Q: What does ωB97M-V//ωB97X-D3(BJ) give for the vapor-phase elimination of atomic F from RuF(CO) to give Ru(CO) (remark: not checked against measurements)?
A: The bond dissociation energy at 0 K is 4.32 eV.

Task: estimate the HISS + transition-state theory with r2SCAN prefactors result for interstitial H in amorphous In-Ga-Zn oxide (In:Ga:Zn = 10:1:1) (177-atom sample no. 5) (remark: a learned potential made the glass; the activation energy is too high, to judge by measurements).
Answer: log10 of the defect's diffusivity in cm²/s (charge +1, at 100 °C) -22.8, log10 of the defect's diffusivity in cm²/s (charge +1, at 200 °C) -18.1, log10 of the defect's diffusivity in cm²/s (charge +1, at 300 °C) -15.1 and log10 of the defect's diffusivity in cm²/s (charge +1, at 400 °C) -12.9

Task: estimate the HSE06 on r2SCAN+rVV10 geometries result for tetragonal (P42/nmc) ZrO2 with La on 12.5% of the cation sites and compensating vacancies on 3.12% of the O sites (clamped to the polar phase's (001) plane at +2% biaxial strain, in its own lowest orientation, one quasi-random Zr28La4O62 cell) (remark: not checked against measurements; the tetragonal cell is distorted, and is tetragonal only on average).
Answer: computed band gap (counting any defect levels) 5.33 eV

Q: What does RPBE give for substitutional Cr (Fe site) at the 1/2⟨111⟩ dislocation of screw character in iron [Im-3m] (b = 1/2⟨111⟩, ξ ∥ ⟨111⟩, defect repeated periodically every 7.4 Å along the line)?
A: The distance from Cr to its nearest atom (at the core) is 2.46 Å, the Löwdin charge of Cr (at the core) is 0.21 e, the distance of its best site from the core's centre is 9.3 Å and the excess Voronoi volume of its best site in the clean core is -0.3 %.

Q: What does PBEsol on r2SCAN+rVV10 geometries give for a freestanding (-111)-oriented monoclinic HfO2 (P21/c) thin film with a thickness of 6 cation layers (bare, doped with 1 N for O and 1 F for O per 44 Å² cell, dopants in the outermost cation layer) (remark: not checked against measurements)?
A: The solution energy (taking up HF and NH3 and giving off H2O) is 0.851 eV per N and the change on doping in the vacuum-level step (face near the dopants minus far face) is -0.41 eV.

Q: What does dielectric-dependent range-separated hybrid r2SCAN give for interstitial silicon within the layer of free-standing single-layer 2H-WS2 (remark: the same atoms are lower as another defect; such values missed their lab check)?
A: The transition level above valence band (+1/0) is 0.74 eV, the transition level below conduction band (+1/0) is 2.19 eV, the transition level relative to the vacuum level (+1/0) is -5.69 eV, the transition level above valence band (0/-1) is 2.56 eV, the transition level below conduction band (0/-1) is 0.37 eV and the transition level relative to the vacuum level (0/-1) is -3.87 eV.

Task: estimate the PBE0-D3(BJ)/SMD//B3LYP-D4 result for the aqueous cleavage of the Sn-O bond of Sn(OH)3-OGa(OH)2(H2O) (a cluster model of an oxide of In, Ga, Zn or Sn, such as IGZO or ITO) by H3PO4 (1 M etchant, 3 more waters treated explicitly, bond from the metal to the incoming group forms first) (remark: this method missed its lab check; the change with temperature is unreliable; rough, as its top isn't a saddle; the metal has fewer neighbors than in many solids, so may react far more easily than its film; the metal may hold too few waters; ωB97M-V's barriers on metals are below measured ones; forms with a further bridge, which can be much lower, were left out).
Answer: log10 of the Eyring rate per bond in s⁻¹ (80 °C, 1 mol/L of etchant) 5.6 and log10 of the Eyring rate per bond in s⁻¹ (160 °C, 1 mol/L of etchant) 7.0

Task: estimate the ωB97M-V//r2SCAN+rVV10 result for the reaction BuSH → SBu* + H* (by S-H scission; BuSH = butanethiol) on m-ZrO2(-111) hydroxylated with 4.5 bridging OH nm⁻² (supercell area of 1.33 nm²) (remark: r2SCAN+rVV10 missed its lab check on barriers; includes a rearrangement of the surface).
Answer: activation barrier (from the adsorbed state) 0.25 eV

Task: estimate the rev-vdW-DF2 result for the surface reaction cyclo[CH2CH2CH2CH2CH](ads) → cyclo[CH2CH2CH2CHCH](ads) + H(ads) on Ru(10-11) (remark: this method missed its lab check).
Answer: activation barrier from the adsorbed reactant 0.11 eV

Task: estimate the HSE06 result for the point defect Fe_{Sn} in rutile stannic oxide [P42/mnm] (charge -1, spin 5/2, about D2h symmetry, nucleus: Sn with 6 O at 2.03 to 2.08 Å, 3.69 Å from the atom with the most spin, mean of 8 alike) (remark: the isotropic part lacks core polarization).
Answer: principal ¹¹⁹Sn hyperfine value (smallest in size) -9.83 MHz, principal ¹¹⁹Sn hyperfine value (middle in size) -10.3 MHz and principal ¹¹⁹Sn hyperfine value (largest in size) -13.7 MHz

Q: What does HSE06 on r2SCAN geometries give for an O vacancy holding one H (charge 0; as H on metal; the missing O was bonded to 2 In, 1 Ga and 1 Zn; nearest metals In at 1.7 Å, Zn at 1.9 Å, Ga at 2.5 Å, In at 2.7 Å and Zn at 3.9 Å) in amorphous multicomponent oxide with In, Ga and Zn cations in a mole ratio of 1:2:1 (remark: not checked against measurements; a learned potential made the glass; this form is never the stable one in HSE06)?
A: The standard deviation of the whole ESR pattern from In, Ga and H hyperfine splittings is 333.9 mT, the standard deviation of the whole ESR pattern from In, Ga and H hyperfine splittings (without the nucleus that adds most) is 23.2 mT and the participation ratio of the spin (as a share of a cell of about 170 atoms) is 0.048.

Q: What does harmonic transition-state theory on rev-vdW-DF2 give for the reaction Ir(CH2CHCHCH2)(Cp)* → Ir(cyclo[CCHCHCHCH])(CH2CHCHCH2)* + H* on Ir(111) (remark: this method missed its lab check on barriers)?
A: The log10 of the forward rate constant in s⁻¹ (200 °C) is 10.2, the log10 of the forward rate constant in s⁻¹ (300 °C) is 10.9, the log10 of the forward rate constant in s⁻¹ (400 °C) is 11.3, the log10 of the backward rate constant in s⁻¹ (300 °C, per site at unit coverages) is -16.6 and the log10 of the reaction probability per collision from the gas (300 °C) is 0.0.

Task: estimate the r2SCAN+rVV10 result for the polar Pca2₁ phase of ZrO2 with 12.5 cat.% Ce (biaxially strained (-2%) (001) film, one Zr28Ce4O64 special quasi-random supercell, monodomain state, direction 1 the long axis and direction 3 the polar axis, with P measured from fluorite) (remark: not checked against measurements).
Answer: elastic constant C11 411 GPa, elastic constant C22 384 GPa, elastic constant C33 404 GPa, elastic constant C23 152 GPa, elastic constant C13 144 GPa and elastic constant C12 189 GPa

Q: What does ωB97M-V//ωB97X-D3(BJ) give for the gas-phase abstraction AlH(CH3)2 + Cl → Al(CH3)2 + HCl?
A: The reaction enthalpy at 298 K is -67.8 kJ/mol, the Gibbs energy of reaction at 100 °C and 1 bar is -73.6 kJ/mol, the Gibbs energy of reaction at 200 °C and 1 bar is -75.3 kJ/mol, the Gibbs energy of reaction at 300 °C and 1 bar is -76.8 kJ/mol and the Gibbs energy of reaction at 400 °C and 1 bar is -78.2 kJ/mol.

Task: estimate the RPBE result for B interstitial at the (103)[010] symmetric tilt GB in C11b WSi2 (one impurity atom per 1.00 nm²) (remark: not checked against measurements).
Answer: segregation energy from an interstitial site in bulk WSi2 (negative if bound) (most stable site) -1.88 eV

Q: What does transition-state theory on r2SCAN+rVV10 give for the reaction Mo(NtBu)2(NMe2)2 → Mo(NtBu)(NMe2)2* + NtBu* (Mo(NtBu)2(NMe2)2 = bis(tert-butylimido)bis(dimethylamido)molybdenum) at a full inhibitor layer of ethanol (bound by EtOH → C2H5O* + ½ H2; 6.7 per nm²), less one molecule per cell, on pristine W(110) (lateral cell area 1.48 nm², under 10 Pa of gas) (remark: not checked against measurements; from a constrained structure, not a true saddle; its electronic state is in doubt; the final products' energy is unknown; the reference layer relaxed to a lower form; with estimated vibrations)?
A: The log10 of the net rate per site in s⁻¹, ignoring competing reactions (150 °C) is -67.5, the log10 of the net rate per site in s⁻¹, ignoring competing reactions (250 °C) is -55.9 and the log10 of the net rate per site in s⁻¹, ignoring competing reactions (350 °C) is -48.0.